Simulation summary

With r2SCAN+rVV10, we obtain for monoclinic In<sub>22</sub>TcSiAs<sub>8</sub>Te<sub>24</sub> (space group Cm) an enthalpy of formation of -0.33 eV per atom.